compound  space group  system  functional  remark  result
CsV4O8  Cm  -  r²SCAN  -  net magnetization 0.4 Bohr magnetons per atom
YbNiSn(201) slab  #62  spin polarization neglected  r²SCAN  -  work function φ 3.4 eV
PdAuRe2N4  #51  -  r²SCAN  -  B_0 282 GPa
1T-chromium disulfide  -  -  r2SCAN+rVV10  -  density ρ 3.73 g/cm^3; energy above the convex hull of competing phases 120 meV/atom; cohesion energy 4.06 eV atom⁻¹; total DOS at the Fermi energy 0.52 per eV per atom
RbV3O8  #11  -  r²SCAN  -  density ρ 3.66 g/cm^3; cohesion energy 5.65 eV atom⁻¹
Cs2Hf4Ti3C14Te6Se6  P3  -  r2SCAN+rVV10  -  highest magnetic moment on any atom 0.45 Bohr magnetons; μ_0M 0.00 T; magnitude of the spin polarisation P at the Fermi energy 0.00 %; energy of the lowest non-ferromagnetic order relative to the ferromagnetic state -6 meV per magnetic atom
Ag15Cd8ZnGe7BSe32(011) slab  #1  -  r²SCAN  may be polar  surface energy 0.3 J/m²
ZnPd3F8  #65  -  r2SCAN+rVV10  -  highest magnetic moment on any atom 1.38 Bohr magnetons; μ_0M 0.00 T